First-principles data

| Crystal | Space group | System | Theory | Calculated minimum direct band gap [eV] | lab value |
|---|---|---|---|---|---|
| SrCaSTe | No. 160 | -2% uniaxial strain along [0001] | HSE06@PBE | 3.282 | - |
| titanium dioxide | No. 136 | on the lattice of SnO2 | DFT (PBEsol) | 1.554 | unstrained TiO2 (rutile, P42/mnm): smallest direct gap = 3.2 eV |
| MgSn3O4 | No. 99 | - | HSE06@PBE | 2.477 | - |
| Zn6MoWN8 | No. 6 | - | HSE06@PBE | 3.968 | - |
| aluminum tantalate | No. 113 | - | DFT (PBEsol) | 3.571 | - |
| HfZrSiGeO8 | I-4m2 | -1.5% uniaxial strain along [110] | HSE06@PBE | 6.655 | - |
| InGa7N8 | No. 35 | - | HSE06@PBE | 2.045 | - |
| In6WO12 | No. 148 | -0.75% biaxial strain in the (0001) plane | HSE06@PBE | 3.767 | - |
| In2GeSiO7 | No. 8 | +3.6% biaxial strain in the (001) plane, other dimensions held | HSE06@PBE | 3.582 | - |
| LiTl2InF6 | No. 225 | -1% uniaxial strain along [001] | DFT-LDA | 3.817 | - |
| Se3Cl2 | P21/c | -1.2% uniaxial strain along [100] | HSE06@PBE | 2.394 | - |
| WMoSe2Te2 | No. 156 | -1.5% uniaxial strain along [11-20] | DFT-LDA | 1.198 | - |
| Bi5SbTe9 | - | sheet, +1% biaxial strain in its plane | DFT-LDA | 1.066 | - |
| Sb3InSe2Te4 | - | sheet, +0.75% uniaxial strain in its plane, at right angles to a shortest lattice vector | HSE06@PBE | 1.356 | - |
| InAl2As3 | P3m1 | - | PBEsol0 | 2.189 | - |
| Ge3SiO8 | No. 5 | - | DFT (PBEsol) | 3.780 | - |
| Nb2O5 | P2/m | - | DFT-LDA | 2.504 | Nb2O5 (orthorhombic, Pbam): band gap = 3.5 eV |
| HfZr3Se8 | No. 121 | - | HSE06@PBE | 1.685 | - |
| K2TaBiO6 | No. 225 | - | HSE06@PBE | 2.454 | - |
| ZrGeSi2O8 | No. 12 | at 2 GPa | HSE06@PBE | 5.175 | - |
| W2SeTe3 | P3m1 | -4.5% uniaxial strain along [1-100], other dimensions held | rev-vdW-DF2 | 1.027 | - |
| ZrSiC2 | P63mc | - | DFT (PBEsol) | 0.858 | - |
| indium arsenate | No. 152 | +2.4% biaxial strain in the (0001) plane | HSE06@PBE | 4.285 | - |
| HfGeSi4N8 | No. 6 | +2.25% uniaxial strain along [010] | RPBE | 2.959 | - |